| Crystal | Space group | System | Functional | Remark | Result |
|---|---|---|---|---|---|
| monoclinic LaAg3P2S8 | #15 | vacancy on the sulfur sublattice (V_S), Wyckoff position 8f (0.13, 0.05, 0.02) | DFT-HSE06 | - | transition level above valence band (+2/+1) 0.30 eV; transition level below conduction band (+2/+1) 2.74 eV; transition level above valence band (+1/0) 0.38 eV; transition level below conduction band (+1/0) 2.66 eV |
| α-quartz silicon dioxide | - | boron–aluminum complex (B_Si–Al_Si) | DFT-r2SCAN | - | transition level above valence band (-1/-2) 2.82 eV |
| orthorhombic KCuZrSe3 | #63 | copper-site magnesium (Mg_Cu) | r²SCAN with HSE06 band edges | - | transition level above valence band (+1/0) 1.01 eV; transition level below conduction band (+1/0) 0.00 eV |
| sulvanite Cu3NbTe4 | - | vacancy on the tellurium sublattice (V_Te) | r²SCAN+rVV10 with HSE06 band edges | - | transition level above valence band (+1/0) 0.71 eV; transition level below conduction band (+1/0) 0.81 eV; transition level above valence band (0/-1) 1.36 eV; transition level below conduction band (0/-1) 0.16 eV |
| monoclinic SrP3 | #12 | phosphorus-site sulfur (S_P), 8j site at (0.15, 0.25, 0.99) | r²SCAN with HSE06 band edges | - | transition level above valence band (+1/0) 0.55 eV; transition level below conduction band (+1/0) 0.42 eV; transition level above valence band (0/-1) 0.69 eV; transition level below conduction band (0/-1) 0.28 eV |
| C | Fd-3m | interstitial H | DFT-HSE06 | - | transition level above valence band (+1/0) 1.64 eV; transition level below conduction band (+1/0) 3.66 eV; transition level above valence band (0/-1) 3.95 eV; transition level below conduction band (0/-1) 1.36 eV |
| monoclinic Sr2(CN2)Cl2 | #12 | nitrogen-on-chlorine antisite (N_Cl) | DD-RSH-CAM | - | transition level above valence band (-1/-2) 4.98 eV; transition level below conduction band (-1/-2) 2.15 eV |
| tetragonal Ca3Al2O6 (tricalcium aluminate) | #139 | vacancy on the oxygen sublattice (V_O), Wyckoff site 8g, x = 0, y = 0.5, z = 0.08 | DD-RSH-CAM | - | transition level above valence band (+2/+1) 4.16 eV; transition level below conduction band (+2/+1) 1.72 eV; transition level above valence band (+1/0) 4.29 eV; transition level below conduction band (+1/0) 1.60 eV; transition level above valence band (0/-1) 4.80 eV; transition level below conduction band (0/-1) 1.08 eV |
| monoclinic LiTlNd2Mo4O16 | #15 | neodymium-site zirconium (Zr_Nd) | DD-RSH-CAM | further charges may be stable; 4f levels left out | transition level above valence band (+1/0) 3.13 eV; transition level below conduction band (+1/0) 1.62 eV |
| monoclinic Cu2GaAlSe2S2 | #5 | vacancy on the sulfur sublattice (V_S) | DD-RSH-CAM | - | transition level above valence band (+2/0) 0.72 eV; transition level below conduction band (+2/0) 2.11 eV; transition level above valence band (0/-1) 2.25 eV; transition level below conduction band (0/-1) 0.57 eV; transition level above valence band (-1/-2) 2.37 eV; transition level below conduction band (-1/-2) 0.45 eV |
| tetragonal Cu2InGaS4 | #82 | indium-site magnesium (Mg_In) | r²SCAN with HSE06 band edges | - | transition level above valence band (0/-1) 0.08 eV; transition level below conduction band (0/-1) 1.59 eV |
| monoclinic HfO2 | P21/c | S on O's site next to a vacancy of Hf | PBE0 | S_O–v_Hf can rearrange into a lower defect | transition level above valence band (-2/-4) 3.83 eV |
| tetragonal YVO4 (yttrium orthovanadate) | #141 | yttrium-on-vanadium antisite (Y_V) | r²SCAN with HSE06 band edges | - | transition level above valence band (+4/+2) 0.69 eV; transition level below conduction band (+4/+2) 3.80 eV; transition level above valence band (+2/+1) 1.45 eV; transition level below conduction band (+2/+1) 3.04 eV |
| monoclinic Ba2LaNbO6 | #12 | interstitial hydrogen atom (H_i) | r²SCAN with HSE06 band edges | - | transition level above valence band (+1/-1) 3.77 eV; transition level below conduction band (+1/-1) 0.81 eV |
| orthorhombic MgSeO3 (magnesium selenite) | #62 | native oxygen interstitial (O_i) | DFT-HSE06 | further charges may be stable | transition level above valence band (0/-1) 2.75 eV; transition level below conduction band (0/-1) 2.87 eV; transition level above valence band (-1/-2) 3.29 eV; transition level below conduction band (-1/-2) 2.32 eV |
| beta-thallium tellurite | - | interstitial hydrogen atom (H_i) | DFT-HSE06 | - | transition level above valence band (+1/-1) 2.62 eV; transition level below conduction band (+1/-1) 0.48 eV |